First-principles data

KO6ScTi2 (Amm2, #38) | r2SCAN0 | computed band gap Eg 4.97 eV
CdMg4O6Zn (Pm, #6), ε_biax = +1% in the (001) plane, all other strains zero | PBE0 | computed band gap Eg 4.73 eV
TaReMo2P4 (Pmm2), -1% biaxial strain in the (001) plane | PBE | computed band gap Eg 0.00 eV
Be2S4SeZn3 (R3m, #160) | PBE0 | computed band gap Eg 4.67 eV
PbHfO2S (P4/mmm), at 12 GPa | HSE06 | computed band gap Eg 1.71 eV
O5TaV (Pmc21, #26) | B3LYP | computed band gap Eg 3.21 eV
zinc-blende cadmium sulphide, uniaxial strain ε = +2% along [111] | GW (G₀W₀@LDA) | computed band gap Eg 1.95 eV; vs experiment: unstrained CdS (sphalerite, F-43m): band gap 2.42 eV (298 K)
Ga3In2N6Y (P3m1, #156) | PBEsol | computed band gap Eg 0.56 eV
W4S5Se3 (Cm), Cm order with 35% unlike pairs | GFN1-xTB (tight binding) | computed band gap Eg 1.45 eV
cubic perovskite potassium trifluorozincate, uniaxial strain ε = -2% along [001] | GW (G₀W₀@PBE) | computed band gap Eg 7.26 eV
Bi2Te2Se, sheet, +0.75% biaxial strain in its plane | HSE06@PBE (remark: doubtful: the step to a band edge, which was taken from another method's bands, may not hold here) | computed band gap Eg 1.31 eV
AlAs2B (R3m, #160), uniaxial strain ε = +3% along [0001] | LDA (remark: doubtful: the gap is so narrow that the bands may be crossed or inverted) | computed band gap Eg 0.09 eV
lutetium niobate (LuNbO4) (I41/amd, #141), constrained to the DyNbO4 lattice | HSE06 | computed band gap Eg 5.61 eV
alpha-H2LiN, at a pressure of 6 GPa | PBEsol | computed band gap Eg 3.95 eV
Si4TiV (Amm2, #38) | LDA | computed band gap Eg 0.00 eV
TiZrSi2O8 (I-4m2) | PBE | computed band gap Eg 2.48 eV